Calculated properties

Within a mean-field microkinetic model on RPBE//rev-vdW-DF2 (worse than guessing on published processes), Mo thermal ALD process MoCl4/1,3-cyclohexadiene on Mo(110) (doses: 10 Pa for 2 s then 100 Pa for 10 s, with 5 s purges, chd: 1,3-cyclohexadiene) (remark: this model missed its lab check; etching; that may be false, as this functional puts deposition too far uphill; etching may be this functional's error) is found to have a net Mo growth per cycle (400 °C) of -1.9 atoms/nm².
thermal AB-cycle ALD of Mo3Si (A = MoF6, B = SiH3N(CH3)2) on Si-terminated Mo3Si(110) (doses: 10 Pa for 2 s then 100 Pa for 10 s, with 5 s purges) was studied in a mean-field microkinetic model on r²SCAN+rVV10//rev-vdW-DF2 (worse than guessing on published processes) (remark: this model missed its lab check; some by-products' volatility is assumed; saturation is unsure, as dense layers rebuild the surface; self-limited growth, off the film's composition, with solid C favoured), where its net Mo growth per cycle (200 °C) equals 3.1 atoms/nm² and its net Si growth per cycle (200 °C) equals 6.2 atoms/nm².
Within a mean-field microkinetic model on rev-vdW-DF2 (worse than guessing on published processes), thermal ALD of MoSi2 on Si-terminated tetragonal MoSi2(112) from Mo(C6H6)2, then SiCl4, then H2 (doses: 10 Pa for 2 s then 100 Pa for 10 s then 100 Pa for 10 s, with 5 s purges) (remark: this model missed its lab check; the model has no sink for the precursor's carbon, so any that stays limits growth; no growth of MoSi2, with solid SiC favoured; that may be false, as this functional puts deposition too far uphill) is found to have a net Mo growth per cycle (300 °C) of 0.00 atoms/nm² and a net Si growth per cycle (300 °C) of 0.00 atoms/nm².